Simulation summary

cubic BaSrNdSbO₆ (F4̄3m)
functional: HSE06
remark: 4f levels left out
calculated bandgap energy: 5.4 eV

orthorhombic vanadium pentoxide (Pnma)
functional: an optimally tuned hybrid (PBE-based)
calculated energy difference ΔE_g between the smallest direct and fundamental band gaps using the optimally tuned (OT) hybrid: 0.16 eV
optimally tuned α_SR: 19.3 %
spatial spread of the Wannier orbital on which the hybrid functional is tuned: 1.07 Å²